Calculated properties

## rock-salt AgBr (space group Fm-3m), (001) surface, 11.7 Å film
GGA-PBE results
specific surface energy: 0.1 J m⁻²